{"formula": "Ag₆SiSO₈", "sg": "I4₁/amd", "case": "Cu replacing Ag (5-fold site), substitution level 1/12", "xc": "PBE0", "remark": "doubtful", "theoretical width of the largest electronic gap close to EF [eV]": 1.904}